Compound & Symmetry & System & Method & Remark & Result \\
\hline
monoclinic HfO2 & P21/c & In on Hf's site next to interstitial H, net spin 0 μB at charge 0 and 1 μB at charge -1 & r²SCAN + one-dimensional multiphonon theory with HSE06 coupling & one charge is never the lowest (negative U); one charge would lose its carrier to a band; from an extrapolated curve; such values missed their lab check badly, and real capture can be far faster & σ$_{n}$ (direct multiphonon, 300 K, q = 0) 2.7e-18 cm² \\
m-ZrO$_{2}$ & - & lead incorporated on the zirconium sublattice, overall spin moment 0 μB when the defect charge is 0, 1 μB when it is -1 & HISS + one-dimensional multiphonon theory with HSE06 coupling & one charge is never the lowest (negative U); such values missed their lab check badly, and real capture can be far faster & σ$_{n}$ (direct multiphonon, 300 K, q = 0) 3.6e-16 cm² \\
4H-SiC & P63mc & B on C's site next to interstitial H, on the quasi-cubic site of C, net spin 1 μB at charge -1 and 0 μB at charge -2 & r²SCAN + one-dimensional multiphonon theory with HSE06 coupling & one charge is never the lowest (negative U); the pair isn't bound at some charges; one vibration describes it poorly; such values missed their lab check badly, and real capture can be far faster & σ$_{n}$ (direct multiphonon, 300 K, q = -1) 1.2e-19 cm² \\
β-Si$_{3}$N$_{4}$ & - & vacancy–oxygen complex ($\mathrm{v_{N}}$–$\mathrm{O_{N}}$), 3-fold Si-coordinated N site (mean distance 1.73 Å) and 3-fold Si-coordinated N site (mean distance 1.74 Å), total magnetic moment 1 μB for q = +1 and 0 μB for q = 0 & DD-r²SCAN + one-dimensional multiphonon theory with HSE06 coupling & one charge is never the lowest (negative U); depends on where the coupling is taken; such values missed their lab check badly, and real capture can be far faster & hole capture cross section by direct multiphonon emission at 300 K for the defect in charge state 0 5.8e-20 cm² \\
zinc-blende GaAs & F$\bar{4}$3m & hydrogen–sulfur complex ($\mathrm{H_{i}}$–$\mathrm{S_{As}}$), total magnetization (μB): 0 for q = +2, 1 for q = +1, metastable minimum for q = +1 & HSE06 + one-dimensional multiphonon theory & one charge is never the lowest (negative U); the pair isn't bound at some charges; such values missed their lab check badly, and real capture can be far faster & hole capture cross section by direct multiphonon emission at 300 K for the defect in charge state +1 3.1e-19 cm²; hole capture cross section by direct multiphonon emission at 150 K for the defect in charge state +1 4.3e-21 cm²; hole capture cross section by direct multiphonon emission at 450 K for the defect in charge state +1 2.6e-18 cm²; C$_{p}$ (300 K, direct multiphonon capture, defect charge q = +1 before capture) 4.8e-12 cm³/s; local Arrhenius activation energy of the cross-section for capturing a hole at charge +1, near 300 K 0.15 eV \\
diamond cubic Si & Fd$\bar{3}$m & iron–boron complex ($\mathrm{Fe_{i}}$–$\mathrm{B_{Si}}$), overall spin moment 4 μB when the defect charge is +1, 3 μB when it is 0 & HSE06 + one-dimensional multiphonon theory & the carrier changes its orbital on the way; from an extrapolated curve; such values missed their lab check badly, and real capture can be far faster & hole capture cross section by direct multiphonon emission at 300 K for the defect in charge state 0 1.8e-15 cm²; hole capture cross section by direct multiphonon emission at 150 K for the defect in charge state 0 3.3e-15 cm²; hole capture cross section by direct multiphonon emission at 450 K for the defect in charge state 0 1.2e-15 cm²; C$_{p}$ (300 K, direct multiphonon capture, defect charge q = 0 before capture) 2.8e-08 cm³/s; local Arrhenius activation energy of the cross-section for capturing a hole at charge 0, near 300 K -0.02 eV \\
ordered Hf$_{0.5}$Zr$_{0.5}$O$_{2}$ & Pc & hydrogen–fluorine complex ($\mathrm{H_{i}}$–$\mathrm{F_{O}}$), 1Hf+2Zr-coordinated O site (mean 2.11 Å), net spin polarization 1 μB in the +1 charge state and 0 μB in the 0 charge state, +1 state taken in its metastable configuration & HSE06 + one-dimensional multiphonon theory & one charge is never the lowest (negative U); other routes probably dominate; depends on where the coupling is taken; such values missed their lab check badly, and real capture can be far faster & σ$_{n}$ (direct multiphonon, 300 K, q = +1) 3.8e-19 cm²; σ$_{n}$ (direct multiphonon, 150 K, q = +1) 4.6e-20 cm²; σ$_{n}$ (direct multiphonon, 450 K, q = +1) 3e-18 cm²; electron capture coefficient C$_{n}$ at 300 K by direct multiphonon capture, initial charge state +1 3.3e-12 cm³/s; activation energy of the electron capture cross-section near 300 K, charge state +1 0.12 eV \\
bixbyite In2O3 & Ia-3 & N on O's site, net spin 2 μB at charge +3 and 1 μB at charge +2 & HISS + one-dimensional multiphonon theory with HSE06 coupling & from an extrapolated curve; such values missed their lab check badly, and real capture can be far faster & σ$_{n}$ (direct multiphonon, 300 K, q = +3) 1.3e-14 cm² \\